Computed values

According to PBEsol, VCd3 intermetallic (I4/mmm) has a magnetization M of 0.81 μB/atom.
According to rSCAN, VFeBi intermetallic (F-43m) (on the lattice of VFeSb) (remark: doubtful) has a magnetization M of 0.00 μB/atom.
According to WC, VFeSb (vanadium iron antimonide) (F-43m) (on the lattice of NbFeSb) has a magnetization M of 0.00 μB/atom.